First-principles data

formula & symmetry & method & work function [eV] \\
\hline
GaIrNb$_6$(2 1 1) surface & #200 & r²SCAN & 4.0 \\